{"formula": "C15 CaPt2", "sg": "#227", "xc": "r2SCAN", "bulk modulus K [GPa]": 148}
{"formula": "AlB2P2As", "sg": "#156", "case": "+3% biaxial strain in the (10-10) plane, other dimensions held", "xc": "PBEsol", "DOS within ~0.2 eV of E_F [states/eV per atom]": 0.242, "strain energy per atom [meV/atom]": 24.95, "avg. in-plane stress (+ = tension) [GPa]": 8.510}
{"formula": "YTaBr7Cl", "sg": "#1", "xc": "optB88-vdW", "remark": "doubtful", "harmonic average of the effective mass of holes over crystal directions [m₀]": 1.600}
{"formula": "BaTaO3", "sg": "Pm-3m", "case": "+1.5% biaxial strain in the (111) plane", "xc": "PET-OMAD-S (machine-learned potential)", "cell volume per atom [Å3/atom]": 13.7}